| Formula | Space group | System | Theory | Remark | Result |
|---|---|---|---|---|---|
| the reaction Al(CH3)3* → Al(CH3)2* + CH3* on Al-terminated θ-CuAl2(001) precovered with 2.2 Me-amd per nm² | - | 1.83 nm² cell, Me-amd: N,N'-dimethylacetamidinate | rev-vdW-DF2 | this method missed its lab check on clean surfaces' barriers; the layer has a lower arrangement that the search missed | activation energy from the adsorbed reactant 0.41 eV; E_a of the reverse step, with the products adsorbed apart as the reference 0.65 eV; E_a,app (from the gas-phase reactant) -0.72 eV |
| RuO₄ on the fluorinated rutile TiO₂(110) surface carrying 5.2 terminal and 5.2 bridging F atoms per nm² | - | associative (non-dissociative) adsorption at 0.87 nm⁻² | r²SCAN+rVV10 | the surface is metastable, as it has a lower form | shortest adsorbate-surface Ru(ads)···F(surf) contact (non-bonded) 3.00 angstrom; largest change in Ru–O bond distance upon adsorption 0.003 angstrom |
| monoclinic HfO2 | P21/c | W on Hf's site next to a vacancy of O, on the O site with 3 Hf neighbours at a mean 2.08 Å, net spin 2 μB at charge 0 and 3 μB at charge -1, in a metastable form at charge 0 | DD-r²SCAN | - | total mass-weighted distortion ΔQ (0/-1) 2.17 amu^½ Å; max. atomic displacement, 0/-1 0.16 angstrom |
| clean (110)-oriented InP surface | - | surface P atom (bonded to 3 In, and to Zn of the adsorbate; 0.3 Å below the adsorbate-free surface's top heavy atom) beside the adsorbed product of the step ZnEt2 → ZnEt* + Et*, surface coverage 0.68 nm⁻² | r²SCAN ΔSCF on r²SCAN+rVV10 geometries | its lab check passed, but had no case like this; the product may have lower forms | P 2p3/2 binding energy (referenced to the vacuum level of the adsorbate-free surface, calibrated to one measured line) 133.49 eV; P 2p3/2 CLS relative to the substrate component 0.17 eV; initial-state term of ΔE_B(P 2p3/2) relative to the substrate line -0.06 eV; screening component of the substrate-referenced phosphorus 2p3/2 binding-energy shift 0.23 eV |
| the reaction Co(tmeda)Cl2* → Co(CH3N(CH2)CH2CH2N(CH3)CH3)Cl2* + H* on Si-terminated CoSi2(111) precovered with 8.1 Cl per nm² | - | 1.49 nm² cell, tmeda: tetramethylethylenediamine | r²SCAN+rVV10//rev-vdW-DF2 | the same calculation in rev-vdW-DF2 missed its lab check on clean surfaces' barriers; the barrier may be far too high, as the path may not begin at the reactant's lowest pose; the surface itself rearranges; the clean surface was searched harder than the layer; it binds differently on the clean surface | ΔΔE_TS (covered − clean, each vs. gas phase) 2.88 eV |
| the gas-phase addition WOF4 + HF → W(OH)F5 | - | - | transition-state theory with Eckart tunneling on r²SCAN-D4//ωB97X-D3(BJ) (ωB97X-V for some structures) | not checked against measurements; may be far slower at low pressure | log10(k_∞/cm³ molecule⁻¹ s⁻¹) at 100 °C -18.6; log10(k_∞/cm³ molecule⁻¹ s⁻¹) at 200 °C -17.5; log10(k_∞/cm³ molecule⁻¹ s⁻¹) at 300 °C -16.7; log10(k_∞/cm³ molecule⁻¹ s⁻¹) at 400 °C -16.1 |
| cyclo[C(CH₃)CH(O)CHCHCH]* → cyclo[C(CH₃)CH(O)CHCCH]* + H* on Ir(100) | - | - | rev-vdW-DF2 | this method missed its lab check | activation energy from the adsorbed reactant 0.84 eV |
| zirconium(IV) silicate (ZrSiO₄) | I4₁/amd, no. 141 | Hᵢ–Y_Zr, charge -1, spin 1/2, about C1 symmetry, nucleus: O with 1 H at 0.98 Å, 1 Si at 1.68 Å, 1 Zr at 2.33 Å and 1 Y at 2.50 Å, 2.33 Å from the atom with the most spin | r²SCAN on HSE06 geometries | this charge is never the stable one; in a test radical the isotropic part was over 25% off the all-electron value | isotropic ¹⁷O hyperfine constant A_iso 1.47 MHz; anisotropic ¹⁷O hyperfine coupling constant b (A∥ = a + 2b) -0.78 MHz |
| ordered inverse spinel dizinc stannate | P4₁22, no. 91 | Sc_Sn center, using elemental reference phases for the atomic chemical potentials | HSE06 | a hybrid suits this metal reservoir poorly; not checked against measurements | midgap formation energy -3.47 eV; favored charge state for the Fermi level at the gap center -1 e; defect formation energy ΔH_D,q (q = +1, E_F = E_V) -3.63 eV; defect formation energy ΔH_D,q (q = -1, E_F = E_V) -1.82 eV |
| SiO₂/4H-SiC(11̄00) stack | - | C atom (bonded to 3 Si at 1.79 to 1.81 Å; 2.8 Å from the defect's centre; 0.8 Å into the 4H-SiC from the interface) at C on Si's site (charge -1; spin moment 1 μB; 2.3 Å into the 4H-SiC from the interface) in a stack | PBEsol ΔSCF on HSE06 geometries | atoms' shifts narrowly missed their lab check; one small model of the interface | initial-state part of the defect-induced C 1s BE shift (same atom, with vs. without the defect) -2.02 eV; C 1s ΔBE, final-state part (with defect minus without, same atom) -0.20 eV |
| amorphous oxide of In and Zn in the atomic ratio 1:2 | - | H atom (neighbours In at 1.80 Å (which has 4 O); nearest O at 2.71 and 2.73 Å) at an O vacancy holding two H (charge 0; as two H on metals; the missing O was bonded to 1 In and 3 Zn; nearest metals Zn at 1.9 Å, Zn at 2.0 Å, In at 2.1 Å, Zn at 2.7 Å and Zn at 2.9 Å) | r2SCAN | such values missed their lab check, which had only other elements; a learned potential made the glass | ²H NMR quadrupolar coupling parameter C_Q 0.051 MHz; electric-field-gradient (EFG) asymmetry η 0.04 |
| gas-phase silylation Ni(dmap)2 + Si2H6 → Ni(SiH3)(dmap) + SiH3OCH(CH2N(CH3)2)(CH3) | - | dmap: 1-dimethylamino-2-propoxide | transition-state theory with Eckart tunneling on ωB97M-V//ωB97X-D3(BJ) | not checked against measurements; part of the path wasn't followed, so the barrier may be higher; needs a change of spin, so may be far slower; another path, which needs no crossing of spins, may set the rate | log_10(reactive collisions/total collisions) at 100 °C for the triplet path in the high-P limit -8.7; log_10(reactive collisions/total collisions) at 200 °C for the triplet path in the high-P limit -8.0; log_10(reactive collisions/total collisions) at 300 °C for the triplet path in the high-P limit -7.6; log_10(reactive collisions/total collisions) at 400 °C for the triplet path in the high-P limit -7.2 |
| Si-Si bond cleavage in SiF₃-SiH(SiH₃)₂ (a cluster model of silicon) by F⁻ in aqueous solution | - | plus 3 explicit H2O, etchant conc. 1 M, proceeding associatively | LC-ωPBE-D3(BJ)/SMD//B3LYP-D4 | this method missed its lab check; in ωB97M-V/SMD it lies below a neighboring minimum, so is no barrier from that side | Gibbs free energy change at 25 °C from the separated reactants to transition state 4 (in which 2 H transfers occur) 26.3 kJ/mol |
| aqueous cleavage of the Si-C bond of Si(OH)F2-CH2SiH3 (a cluster model of SiC or SiCO) by OH⁻ with N(CH3)4⁺ | - | 1 M pre-complexed etchant, +3 explicit H2O, associative route | r²SCAN-D4/SMD//B3LYP-D4 | this method missed its lab check; the change with temperature is unreliable | log10(k_Eyring/s⁻¹) per bond at 80 °C with 1 mol/L pre-associated etchant -4.6 |
| cubic diindium trioxide | - | Sc_In center, In position of site symmetry C2, defect charge +2 | HSE06 | - | Sc-O bond length (2 nearest O atoms) 2.08 angstrom; longitudinal force constant Φ_L(Sc–O) for the 2 O atoms nearest to Sc 5.9 eV/Å²; d(Sc–O) for the 3rd–4th nearest O atoms 2.09 angstrom; Sc–O bond-stretching force constant k (3rd–4th closest O atoms) 6.2 eV/Å²; Sc–O distance (5th to 6th nearest O atoms) 2.11 angstrom; radial spring constant between scandium and the 5th to 6th closest oxygen atoms 3.9 eV/Å² |
| adsorbed HI on the rhodium (111) surface already bearing 1.9 methylcyclopentadienyl groups per square nanometer | - | surface cell area 1.57 nm² | rev-vdW-DF2 | this method missed its lab check on clean surfaces; a bond is so stretched that an adsorbate may be little more than its pieces; includes a transfer of charge that depends on the cell, and is probably overstated | adsorbate binding energy (negative = attractive) -0.73 eV |
| MoO2I2 adsorbed on Mo(321) precovered with 10.8 O per nm² | - | 1.11 nm² cell | optB88-vdW//rev-vdW-DF2 | the same calculation in rev-vdW-DF2 missed its lab check on clean surfaces; the layer rearranges into a higher form than its reference, and a lower one may exist; it may split as it lands | adsorbate binding energy (negative = attractive) -3.48 eV; shift in adsorption energy vs. the clean surface (positive if weaker) 3.41 eV |
| Co(CO)₃(NO)* ⟶ Co(CO)₃* + NO* on Co/Si-terminated CoSi(100) with an I areal density of 4.3 atoms per nm² | - | surface cell area 1.17 nm² | harmonic transition-state theory on rev-vdW-DF2 | this method missed its lab check on clean surfaces' barriers; the surface itself rearranges; an adsorbed state may be short-lived; may be too fast, as any rise to the separated fragments isn't counted | lg(k_fwd/s⁻¹) at 200 °C 7.6; lg(k_fwd/s⁻¹) at 300 °C 8.7; lg(k_fwd/s⁻¹) at 400 °C 9.4 |
| uncovered (0001) face of ruthenium | - | C atom (bonded to N and 3 C; one of 2 alike) of intact adsorbed W(NtBu)2(NMe2)2, surface coverage 0.63 nm⁻² | PBEsol ΔSCF on r²SCAN+rVV10 geometries | its lab check passed, but had no case like this; partly dissociated, with a bond stretched by over 18%; at best metastable, as a reacted form is lower | E_B(C 1s) (E_F = 0, calibrated to one experimental line) 285.75 eV |
| reaction SiH2I2* → SiH2I* + I* on Si-terminated PtSi(011) (axes b < a < c) precovered with 6.3 I per nm² | - | surface cell area 1.58 nm² | optB88-vdW//rev-vdW-DF2 | not checked against measurements; the surface itself rearranges | ΔE_rxn (species adsorbed separately) 0.98 eV |
| Cu substituting for Al at the Σ5 (210)[001] symmetric tilt grain boundary in CsCl-type RuAl | - | one solute atom per 1.19 nm² | r2SCAN | not checked against measurements; the host has moments that may be an artifact | change in Griffith work of interfacial separation per solute atom (Rice-Wang, negative if embrittling), solute kept at the site where cleavage finds it 0.35 eV; change in work of separation per unit area (solute left in its as-cleaved position) 0.05 J m-2; ΔE_seg,surf vs substitutional site in bulk RuAl, as-cleaved solute position, negative if bound -0.16 eV |
| hydroxylated monoclinic ZrO2(-111), with 4.5 bridging OH per nm² | - | surface Zr atom (bonded to 6 O, and to N of the adsorbate; 1.4 Å below the adsorbate-free surface's top heavy atom; one of 2 alike) beside intact adsorbed Zr(NEtMe)4, coverage 0.75 per nm² | r²SCAN ΔSCF on r²SCAN+rVV10 geometries | its lab check passed, but had no case like this; a bond of the surface opens; less sure for a transition metal in a compound | Zr 3d5/2 CLS relative to the substrate component -0.09 eV; initial-state term of ΔE_B(Zr 3d5/2) relative to the substrate line -0.02 eV; screening component of the substrate-referenced zirconium 3d5/2 binding-energy shift -0.07 eV |
| amorphous mixed oxide of indium, gallium and zinc in the atomic proportions 1:4:1 | - | O atom (bonded to 1 In and 2 Ga; 3.54 Å from the defect) at interstitial H (charge -1; as H on metal; nearest metals Ga at 1.6 Å, Ga at 2.1 Å, In at 3.1 Å, Ga at 3.3 Å and Ga at 3.4 Å) | HSE06 on r²SCAN geometries | such values missed their lab check; a learned potential made the glass; usually not the lowest form at this charge; includes a lasting rearrangement of the glass | ¹⁷O quadrupolar coupling constant C_Q 4.00 MHz |
| H₃PO₄-assisted hydrolysis of the Si-O bond of Si(CH₂SiH₃)(OH)₂-OSiH₃ in water (cluster model of a low-k film or silane monolayer) | - | plus 3 explicit H2O, etchant conc. 1 M, proceeding associatively | LC-ωPBE-D3(BJ)/SMD//B3LYP-D4 | this method missed its lab check | free energy of the pre-reaction complex with respect to the isolated reactants at 25 °C 17.0 kJ/mol; Gibbs free energy of the intermediate (adduct) relative to the separated reactants at 25 °C 92.8 kJ/mol; ΔG of the product complex vs. separated reactants (25 °C) 27.5 kJ/mol |
| amorphous SiO₂ slab bearing 4.1 OH per square nanometer of surface | - | band of the bend of OH bonded to Si (the lower in wavenumber of 2 such; 2 modes per cell) at the reacting site before the step O-H* + O-HfCl3* → (O)2HfCl2* + HCl (earlier: HfCl4 binds at O-H and loses Cl as HCl), cell area 1.5 nm² | r²SCAN+rVV10 | one small patch, and a learned potential made the glass | share of the assigned vibration in the band 67 % |
| clean Si(001)-2×1 | - | band of the scissor of GeH2 bonded to C and Si (mixed with the rock of CH3 bonded to Ge; one mode per cell) at the reacting site after the step GeH3CH3(g) → GeH2CH3* + H* (at the two atoms of one dimer (bare Si and bare Si)), 2.4 nm² cell | rev-vdW-DF2 | the product may have lower forms | band position (harmonic approximation) 836 cm^-1 |
| tungsten mononitride (WN) | Pm3̄m, no. 221 | Ar trapped at a vacancy of N | RPBE on rescaled r²SCAN geometries | not checked against measurements; the lowest interstitial has a host atom off its site, which may take a high barrier to reach; in the undisturbed crystal it would dissolve less, bind to vacancies much more strongly and perhaps move faster; the small cell strains the interstitial, raising its energy | log10 of the vacancy concentration per host atom required to trap 50% of the Ar at 100 °C -47.4; log10 of the vacancy concentration per host atom required to trap 50% of the Ar at 400 °C -26.0; log10 of the vacancy concentration per host atom required to trap 50% of the Ar at 800 °C -16.1 |
| amorphous Ga-Zn oxide (Ga:Zn = 1:1) | - | Ga atom (bonded to 4 O; 3.15 Å from the defect) at an O vacancy (charge +2; the missing O was bonded to 1 Ga and 2 Zn; nearest metals Ga at 2.3 Å, Zn at 2.4 Å, Zn at 2.9 Å, Ga at 2.9 Å and Ga at 3.1 Å) | r2SCAN | not checked against measurements; a learned potential made the glass; without the cell's charged background, about 0.2 eV higher per unit of positive charge; with the core hole its sign may differ | initial-state Ga 1s core-level binding energy shift relative to the Ga average in the defect-free film 0.46 eV; ΔE_B(Ga 1s, initial state) with respect to the same site in the defect-free cell 0.27 eV |
| Ce-doped MgZnO₂ (Pmc2₁), 12.5% Ce_Zn, 2.6×10²¹ cm⁻³ | - | ordered alloy supercell, periodic charge-neutral doping, pristine r2SCAN lattice constants, SOC not included | LAK on r²SCAN geometries | not checked against measurements | Ce share of the CB edge 5.9 %; conduction band edge spin splitting (minority minus majority) 0.051 eV |
| amorphous HfO2 on amorphous InGaZn4O7 | - | O atom (bonded to 3 Hf at 2.00 to 2.77 Å and 1 Zn at 2.07 Å; 2.3 Å from the defect's centre; 3.6 Å into the amorphous HfO2 from the interface) at an O vacancy (charge 0; 3.1 Å into the amorphous HfO2 from the interface) in a stack | r²SCAN ΔSCF on HSE06 geometries | atoms' shifts narrowly missed their lab check; one small model of the interface; includes a wider rearrangement of the stack | defect-induced shift in the O 1s binding energy of the same atom -0.44 eV |
| polar orthorhombic Hf₀.₅Zr₀.₅O₂ (space group 29) with a cation-site Ce fraction of 12.5% | - | (111) film, +2% biaxial strain, Hf₁₄Zr₁₄Ce₄O₆₄ SQS cell, homogeneous polarization switching with polar and spacer layers interchanged | PBEsol | not checked against measurements | ΔE between final and initial polarization states, E_final − E_initial, with dopants kept on their original sites 5.3 meV per formula unit; half of the polarisation reversal 2P_s along the c-axis 43.8 μC cm⁻² |
| indium mononitride (InN) | - | Ag_In center, using elemental reference phases for the atomic chemical potentials | HSE06 | an unsure finite-size correction; not checked against measurements | midgap formation energy 4.41 eV; favored charge state for the Fermi level at the gap center 2 e; defect formation energy ΔH_D,q (q = +2, E_F = E_V) 3.73 eV; defect formation energy ΔH_D,q (q = 0, E_F = E_V) 4.95 eV |